Simulation summary

monoclinic hafnia [P2₁/c], In dopant on a Hf site paired with the O vacancy, charge +2, spin 1/2, on the O site with 3 Hf at a mean 2.08 Å, about C1 symmetry, nucleus: Hf with 7 O at 2.03 to 2.23 Å, 2.19 Å from the atom with the most spin by HSE06 hybrid DFT => local spin population from Voronoi analysis -0.009 electrons, l = 1 component of the spin population in the atom's PAW sphere -0.001 electrons, d-orbital spin population in the atom's PAW sphere -0.010 electrons
2H-tungsten diselenide, N dopant on a Se site paired with a H interstitial, 2H polytype, at the measured lattice, charge 0, atom: Se with 3 W at 2.52 to 2.54 Å, 3.2 Å from the defect by r2SCAN ΔSCF (remark: such values missed their lab check, which had only other elements) => Se 3d core-electron binding energy shift (ΔCEBE) relative to the pristine lattice -0.04 eV, initial-state component of the selenium 3d XPS chemical shift, referenced to the defect-free host -0.04 eV, screening contribution to the Se 3d binding-energy shift with respect to the pristine crystal 0.00 eV
diamond-cubic Ge [Fd-3m], Mg on Ge's site, charge -2, no free-carrier scattering, 1e20 defects/cm³ by r2SCAN + T-matrix and Boltzmann transport (remark: this method missed its lab check on dopants that give free carriers) => lattice thermal conductivity at 300 K with defect scattering from the mass difference only 54.0 W m⁻¹ K⁻¹, lattice thermal conductivity at 300 K with defect scattering from force-constant changes only 35.5 W m⁻¹ K⁻¹
vacancy-compensated Nd-doped Pca2₁ HfO₂, Nd on 6.25% of cation sites and vacancies on 1.56% of O sites, (001) film, -2% epitaxial strain, one Hf₃₀Nd₂O₆₃ SQS supercell by DFT-LDA (remark: not checked against measurements) => a lattice parameter 5.102 Å, b-axis lattice constant 4.900 Å, cell length c 5.109 Å
rearranged, otherwise clean β-Ga₂O₃(010) slab with HF adsorbed at an areal density of 5.1 nm⁻², lateral cell area of 1.37 nm² by rev-vdW-DF2//r2SCAN+rVV10 (remark: a rebuilt layer, which a real surface needn't reach) => modification-induced vacuum level shift, measured against the potential deep inside the slab -0.07 eV
amorphous SiO₂ surface with a coverage of 4.1 OH/nm², etch step (*O)3Si(OH) + H2O(g) + H2O(g) → (*O)2Si(OH)2 + *OH + H2O(g) (H2O breaking the Si-O back bond, with a second H2O as the proton's relay), at the Si atom initially coordinated to four O atoms at 1.60, 1.63, 1.64 and 1.64 Å, breaking the 1.64 Å bond, 1.45 nm² supercell by HSE06-D3(BJ)//r2SCAN+rVV10 (remark: one patch of a glass that a learned potential made; one site of one small amorphous model; the surface is metastable, as it has a lower form) => calculated energy gap E_g of the thin slab with its surface states prior to the reaction 7.32 eV, highest occupied level of the slab relative to the vacuum level before reaction -9.09 eV, position of the slab's lowest empty level prior to reaction, with the vacuum level set to zero -1.78 eV, calculated thin-slab bandgap (transition state, surface states included) 7.24 eV, calculated band gap E_g of the thin slab after reaction (surface states included, any gas-phase product removed) 7.30 eV, position of the slab's highest occupied electronic level after the step and loss of any gaseous product (vacuum level set to zero) -9.15 eV
cassiterite (tin dioxide), Au dopant on a Sn site by DD-RSH-CAM (remark: spin-orbit coupling matters here, and is left out; less sure for a partly filled d or f shell; a lower state may be missing; the host's gap may be too wide) => (+1/0) donor level above the valence band 2.57 eV, (+1/0) donor level below the conduction band 1.57 eV, (0/-1) acceptor level above the valence band 3.14 eV, (0/-1) acceptor level below the conduction band 1.00 eV
held-flat layered hexagonal AlN with 6.25% O substituting on the anion sublattice and 2.08% charge-compensating vacancies on the cation sublattice, supercell of Al₄₇N₄₅O₃, σ_ij = 0 for all components by HSE06 on r2SCAN+rVV10 geometries (remark: not checked against measurements) => valence band edge relative to the wurtzite VBM, with levels aligned at the anions 0.21 eV, ΔE_c relative to wurtzite (anion-aligned) 0.35 eV
reaction Cu(acac)2* → Cu(acac)* + acac* on Al-terminated θ-CuAl2(001) precovered with 1.6 acac per nm², 1.83 nm² cell, acac: acetylacetonate by optB88-vdW//rev-vdW-DF2 (remark: the same calculation in rev-vdW-DF2 missed its lab check on clean surfaces' barriers; the barrier may be far too high, as the path may not begin at the reactant's lowest pose; the saddle has no imaginary mode on a rigid slab; the surface itself rearranges) => E_TS − E(gas-phase reactant) -3.80 eV
B2 rhodium aluminide, r2SCAN-relaxed structure by LAK + Boltzmann transport with a constant mean free path (remark: not checked against measurements) => [ρ(B) − ρ(0)]/ρ(0) (orbital, B ⊥ J, mean of three axes, Bλ = 100 T nm) 0.67 %, [ρ(B) − ρ(0)]/ρ(0) (orbital, B ⊥ J, mean of three axes, Bλ = 1000 T nm) 26 %, longitudinal orbital MR (three-axis average, field × mean free path = 100 T nm) 0.077 %, longitudinal orbital MR (three-axis average, field × mean free path = 1000 T nm) 1.6 %
ε-cobalt monosilicide, In dopant on a Si site by RPBE (remark: not checked against measurements) => relaxation volume ΔV_rel 11.0 Å^3, rate of change of formation energy with (001) in-plane biaxial tensile strain -172 meV/%, dE_f/dε (uniaxial stress ∥ [100], tensile ε > 0) -61 meV/%
alpha-aluminum oxide, Zn dopant on an Al site, ground-state configuration in each charge state by r2SCAN meta-GGA (remark: the supercell may bias an open shell's anisotropy; not checked against measurements) => lowest eigenvalue of the elastic dipole tensor in charge state +1, with the Fermi level at the VBM (positive for lattice expansion) 4.0 eV, intermediate principal double-force moment of the defect (elastic dipole, positive = expansive), charge +1, Fermi level at the top of the valence band 4.0 eV, P_max(q = +1, E_F = E_VBM), largest eigenvalue of the elastic dipole tensor (positive = expansion) 11.9 eV
bare NiAl(110), Cl atom (bonded to Al and Ni of the surface) of reacted PCl3 (split into P (on Al and Ni) and 3 × Cl (on Al and Ni)), coverage 1.08 per nm² by RPBE ΔSCF on r2SCAN+rVV10 geometries (remark: not checked against measurements; other products may be lower) => Cl 2p3/2 XPS chemical shift referenced to Cl bonded to P in the free PCl₃ molecule after addition of the adsorbate-free surface's work function -3.18 eV
gaseous SnHI3, name: hydridotriiodotin by binary-encounter-Bethe (BEB) theory on Hartree-Fock orbitals with an ωB97M-V threshold (remark: not checked against measurements) => electron collisional ionisation rate coefficient in a Maxwellian plasma with kT_e = 2 eV 8.8e-16 m³/s, electron collisional ionisation rate coefficient in a Maxwellian plasma with kT_e = 3 eV 6.7e-15 m³/s, electron collisional ionisation rate coefficient in a Maxwellian plasma with kT_e = 5 eV 3.9e-14 m³/s, electron collisional ionisation rate coefficient in a Maxwellian plasma with kT_e = 10 eV 1.7e-13 m³/s
monoclinic ordered Hf₀.₅Zr₀.₅O₂ [Pc], C dopant on an O site paired with a N dopant on an O site, polar orthorhombic phase, Hf and Zr in alternate (001) planes, charge -1, on the O site with 2 Hf at 2.12 to 2.24 Å and 2 Zr at 2.15 to 2.26 Å and the O site with 2 Zr at 2.04 to 2.16 Å and 1 Hf at 2.13 Å, atom: N with 1 C at 1.52 Å, 2 Hf at 2.07 to 2.88 Å and 2 Zr at 2.18 Å, part of the defect by r2SCAN ΔSCF (remark: such values missed their lab check) => N 1s BE shift referenced to the nitrogen-on-oxygen defect with charge -1 1.31 eV, initial-state term of ΔE_B(N 1s) (reference: N on the O site, defect charge -1) 1.24 eV, final-state contribution to the N 1s core-level shift relative to N on the O site in charge state -1 0.07 eV
wurtzite InN [P63mc], P on N's site, neutral, 1e20 defects/cm³, averaged over directions by r2SCAN + T-matrix and Boltzmann transport (remark: this method missed its lab check) => κ_L at 200 K 101 W m⁻¹ K⁻¹, κ_L at 400 K 53.3 W m⁻¹ K⁻¹, κ_L at 600 K 35.9 W m⁻¹ K⁻¹
breaking of the Ge-Si bond in a cluster model of SiGe, Ge(SiH₃)₃-SiH₃, on reaction with HF₂⁻ in the aqueous phase, 3 additional explicit water molecules, 1 M etchant, direct pathway without adduct formation by ωB97M-V/SMD//B3LYP-D4 (remark: this method missed its lab check; ωB97M-V's barriers for Ge and SiGe are far above those from measured etch rates) => ΔG‡ component at 25 °C from the electronic energy in vacuum 73.9 kJ/mol, implicit solvation term in ΔG‡ (25 °C) 52.5 kJ/mol, zero-point vibrational energy (ZPVE) contribution to the Gibbs energy of activation at 25 °C -3.2 kJ/mol, thermal enthalpy term ΔH‡_therm of the Gibbs energy of activation at 25 °C 2.0 kJ/mol, entropy term (-TΔS) of the free energy barrier at 25 °C 52.4 kJ/mol
aluminum nitride [P6₃mc], ordered alloy with Y substituting for 1 of 2 Al atoms, wurtzite phase, neutral P3m1 AlYN₂ cell with complete (0001) layers of Y, sheared on the (101̄0) plane in the [1̄21̄0] direction, remaining stresses relaxed to zero by r2SCAN meta-GGA => Al-N bond length (most elongated bond of this type) under a shear strain of 14% 2.214 Å, Al-N bond length (most elongated bond of this type) under a shear strain of 15.7% 2.252 Å, Al-N bond length (most elongated bond of this type) under a shear strain of 17.5% 2.290 Å, Al-N bond length (most elongated bond of this type) under a shear strain of 21% 2.453 Å
gas-phase dissociative ionization e⁻ + Y(EtCp)2 → Y(EtCp)⁺ (rearranged) + EtCp + 2 e⁻ by r2SCAN-D4//ωB97X-D3(BJ) (remark: not checked against measurements) => E_th (thermochemical, 0 K) 9.09 eV
nitrogen incorporated in place of oxygen in an amorphous In-Ga-O network (In-to-Ga ratio of 1 to 5), site: O, original first shell: 3 Ga at 1.91/2.06/2.07 Å + 1 In at 2.33 Å by r2SCAN meta-GGA (remark: a learned potential made the glass; not checked against measurements, and a related check on crystals missed; the RPA puts such levels lower in energy; one site in one model) => (+1/-1) transition level below the conduction band 1.43 eV
amorphous Ga-Zn oxide (Ga:Zn = 2:1), Ga atom (neighbours O at 1.83, 1.88, 2.03 and 2.03 Å; H at 1.72 Å; nearest metal Ga at 2.84 Å; 1.72 Å from the defect) at an O vacancy holding one H (charge 0; as H on metal; the missing O was bonded to 3 Ga; nearest metals Ga at 1.7 Å, Ga at 1.9 Å, Ga at 2.2 Å, Zn at 3.1 Å and Ga at 3.1 Å) by HSE06 on r2SCAN geometries (remark: not checked against measurements; a learned potential made the glass; this method's Ga and In couplings were 30 to 70% too small in two measured radicals; the isotropic part lacks core polarization; this form is never the stable one in HSE06) => ⁶⁹Ga Fermi-contact hyperfine constant 431 MHz, principal value of A(⁶⁹Ga) with the smallest magnitude 405 MHz, ⁶⁹Ga hyperfine principal value (intermediate in magnitude) 405 MHz, principal value of A(⁶⁹Ga) with the largest magnitude 482 MHz
gallium nitride, O dopant on a N site, defects of charge +1 at 1×10²⁰ cm⁻³, no scattering by free electrons or holes, mean over crystal directions by HSE06 (partly with r2SCAN force constants) + T-matrix and Boltzmann transport (remark: the same calculation in r2SCAN missed its lab check on dopants that give free carriers; the defect's scattering is probably a little low) => lattice thermal conductivity at 300 K with defect scattering from force-constant changes only 194 W m⁻¹ K⁻¹
transition state of the gas-phase oxidative addition Rh(acac)(CO) + N2H4 → Rh(acac)(NH2)2(CO), singlet path; acac: acetylacetonate by ωB97X-D3(BJ) (remark: spin-contaminated) => magnitude of the imaginary wavenumber 1070 cm-1, Hirshfeld charge of the first reactant fragment -0.01 e, magnitude of the net spin population on the first reactant's atoms 0.42
C_i in bcc W at the asymmetric Σ75 GB (3 4̄ 0)/(2 1̄1 10), 52.2°, site no. 43 of 135 in order of increasing energy from a machine-learning potential, 0.66 solutes per nm² by r2SCAN meta-GGA => minimum C-W internuclear distance 2.11 Å, net Bader charge of the C solute atom -1.66 e, V_Voronoi(C solute) 10.3 Å^3
rutile cell of 8 TiO₂ formula units with substitution of 1 Pb for Ti and 2 F for O, lowest-energy ordering found, stress-free Imm2 structure, ideal rutile setting with a ≤ b by r2SCAN+rVV10 (remark: this method missed its lab check; undoped rutile TiO2 comes out much too soft) => soft TO mode frequency for E ∥ a 211 cm-1, wavenumber of the soft transverse optical phonon polarised along b 211 cm-1, soft phonon frequency for polarization along c 206 cm-1, soft-mode fraction of the ionic dielectric constant along a 0.38, soft-mode share of the b-axis lattice permittivity 0.38, soft-mode fraction of the ionic dielectric constant along c 0.15
single Sb-for-Pt substitution 1.0 Å under the terminating Si plane of PtSi(011), shortest axis b, longest axis c, antimony relaxes out of the lattice site by BEEF-vdW on rescaled rev-vdW-DF2 geometries (remark: the same calculation in rev-vdW-DF2 missed its lab check on pure metals; reference state: metastable, as a structure with a displaced host atom lies lower) => energy of the impurity at this site relative to the same kind of site 4.0 Å deep (negative means more stable here) -2.80 eV
V_O + 2 F near the a-SiO₂/a-InGaZnO₄ interface, in the amorphous InGaZnO₄, 1.3 Å away from interface 1 by HISS (remark: one site in one model; a lower structure may be missing; not checked against measurements) => E_b relative to 2 free F atoms (positive if bound), E_F at the VBM of a-InGaZnO₄ 2.87 eV, passivation energy gain relative to 2 free F atoms (positive = bound), for a midgap Fermi level in a-InGaZnO₄ 6.42 eV
amorphous InZnO_x (In/Zn = 1/1), O atom (neighbours Zn at 1.97 Å (which has 4 O), In at 2.05 Å (5 O), In at 2.11 Å (6 O); 2.39 Å from the defect) at interstitial H (charge 0; as H on metal; nearest metals Zn at 1.8 Å, Zn at 1.8 Å, In at 2.9 Å, In at 3.0 Å and Zn at 3.2 Å) by r2SCAN meta-GGA (remark: a learned potential made the glass; the structure isn't a minimum in HSE06; this form is never the stable one in HSE06) => s contribution to the local spin moment in the PAW sphere 0.004 electrons, p contribution to the atom's net spin in its projector augmented-wave (PAW) sphere 0.125 electrons
reaction Si(CH3)(OCH(CH2N(CH3)2)(CH3))* → dmap* + SiCH3* on Cu(111), dmap: 1-dimethylamino-2-propoxide by harmonic transition-state theory on optB88-vdW//rev-vdW-DF2 (remark: the same calculation in rev-vdW-DF2 missed its lab check on barriers) => lg(k_fwd/s⁻¹) at 200 °C -0.9, lg(k_fwd/s⁻¹) at 300 °C 1.5, lg(k_fwd/s⁻¹) at 400 °C 3.2, log10 of the backward rate constant in site⁻¹ s⁻¹ at 300 °C and unit coverages 7.8
gallium arsenide, Nb dopant on a Ga site, charge state 0, 2 unpaired spins, defect concentration 1e20 cm⁻³, at 300 K in the relaxation time approximation by PBEsol (partly with r2SCAN force constants) + T-matrix and Boltzmann transport (remark: the same calculation in r2SCAN missed its lab check; leaves out scattering by the defect's spin or reorientation; from a small supercell, whose images affect the defect strongly) => frequency below which phonons carry 50% of the heat 1.4 THz, phonon mean free path at 50% cumulative thermal conductivity 200 nm
Si-Si scission by HCl(aq) (Si model cluster: Si(SiH₃)F₂-SiH₃), associative route in 1 M pre-associated etchant with 3 extra explicit solvent waters by PBE0-D3(BJ)/SMD//B3LYP-D4 (remark: this method missed its lab check; in ωB97M-V/SMD it lies below a neighboring minimum, so is no barrier from that side) => Gibbs energy of activation for TS1 measured from the separated reactants (Si-Cl formation and H transfer, 25 °C) 23.1 kJ/mol
amorphous InGaZnO₄ quenched at 3 K/ps, Ga atom (bonded to 4 O; 3.67 Å from the defect) at interstitial H (charge +1; as a hydroxyl; nearest metals In at 2.5 Å, In at 2.7 Å, In at 2.7 Å, Zn at 2.7 Å and Ga at 2.7 Å) by HSE06 on r2SCAN geometries (remark: such values missed their lab check; a learned potential made the glass) => ⁷¹Ga quadrupolar coupling constant C_Q 27.6 MHz